Computed values

SeTe2 (P1), +0.5% biaxial strain in the (001) plane | DFT (LDA) (remark: doubtful: the gap is so narrow that the bands may be crossed or inverted) | theoretical Eg (direct) 0.087 eV
Mg2AuIn (Cmmm) | DFT (LDA) | density of electronic states g(E) within roughly 0.2 eV on either side of the Fermi level 0.287 states/eV per atom | Fermi velocity averaged over the Fermi surface 10.63 10⁵ m/s